Computed values

formula	space group	theory	nearest neighbours (U–Se) [Å]	nearest neighbours (Ag–Se) [Å]	nearest neighbours (Na–Se) [Å]
AgNa$_2$Se$_6$U$_2$	C2/m, No. 12	r2SCAN+rVV10	2.77	2.87	2.97